Q: What does DFT (PBEsol) give for a (11-20)-oriented surface of hexagonal close-packed yttrium (5.4 Å slab)?
A: The electronic density of states near the Fermi level (within about 0.2 eV) is 2.073 states/eV per atom.